Calculated properties

FeCoTe2, sheet, +1.5% biaxial strain in its plane
functional: DFT (PBEsol)
remark: doubtful
theoretical band-gap energy: 0.00 eV

HfSi2O6 (space group No. 5)
functional: GW (G0W0 from PBEsol)
theoretical band-gap energy: 7.40 eV